First-principles data

## dissociation of adsorbed AlH2F into AlHF* and H* on Al-terminated NiAl(100)
r2SCAN+rVV10//rev-vdW-DF2 results
remark: this method puts whole depositions too far uphill
ΔE_rxn (species adsorbed separately): -0.09 eV